Calculated properties

DFT-HSE06 run on monoclinic HfO2 (P21/c), interstitial N, net spin 1 μB at charge +2 and 0 μB at charge +1 finished: mass-weighted atomic displacement between the relaxed +2 and +1 charge states = 3.57 amu^½ Å, largest single-atom relaxation between charge states +2 and +1 = 0.43 Å